Computed values

[r²SCAN+U] monoclinic Cr2NbO6 (space group P21): formation enthalpy = -2.52 eV/atom
[r²SCAN+rVV10] B2SeS2 (space group R32): formation enthalpy = -0.34 eV/atom
[r²SCAN+U+rVV10] monoclinic WTcCl6 (space group C2/m): formation enthalpy = -0.97 eV/atom
[r2SCAN] MgI2O8 (space group P-1): formation enthalpy = -0.59 eV/atom
[r²SCAN+U] orthorhombic Ba3Fe2O6 (space group Imm2): formation enthalpy = -2.40 eV/atom
[r²SCAN+rVV10] tetragonal CdFe2Se4 (space group I-4): formation enthalpy = -0.42 eV/atom
[r²SCAN+rVV10] NbReO4Cl4 (space group Cm): formation enthalpy = -1.73 eV/atom
[r²SCAN+D3] monoclinic LuAl2SbTe6 (space group Pm): formation enthalpy = -0.64 eV/atom
[r2SCAN] RbAsO2 (space group Pbcm): formation enthalpy = -1.64 eV/atom
[HSEsol] SrH2 (space group P63/mmc): formation enthalpy = -0.61 eV/atom [lab value: SrH2 (Pnma): formation enthalpy = -180.5 kJ/mol (298 K)]
[r2SCAN] orthorhombic NbBeGe (space group Pnma): formation enthalpy = -0.31 eV/atom
[r²SCANh] cubic ordered Mg0.25Zn0.75S (space group P-43m): formation enthalpy = -1.18 eV/atom
[PBE] HfIr2 (space group Fd-3m): formation enthalpy = -0.65 eV/atom
[r²SCANh] Li3AsSe4 (space group I-42m): formation enthalpy = -0.86 eV/atom
[r²SCAN+U] tetragonal Cu2Co9O11 (space group I-4m2): formation enthalpy = -1.10 eV/atom
[r2SCAN] CaMg(PO4)F (space group C2/c): formation enthalpy = -3.24 eV/atom
[r2SCAN] orthorhombic DyPd2Si (space group Pnma): formation enthalpy = -1.02 eV/atom
[HSEsol] orthorhombic Cs2AgSb (space group Cmcm): formation enthalpy = -0.42 eV/atom
[PBE] ilmenite-type manganese metastannate: formation enthalpy = -1.48 eV/atom
[r²SCAN+D4] triclinic SbSCl7 (space group P-1): formation enthalpy = -0.64 eV/atom
[PBE] tetragonal LaOsB (space group P4/nmm): formation enthalpy = -0.25 eV/atom
[r²SCAN+rVV10] CdI2-type rhodium ditelluride: formation enthalpy = -0.44 eV/atom
[PBE] orthorhombic Sc2B3C5 (space group Pmc21): formation enthalpy = -0.41 eV/atom
[r2SCAN] tetragonal YbZn2Al2 (space group I4/mmm): formation enthalpy = -0.39 eV/atom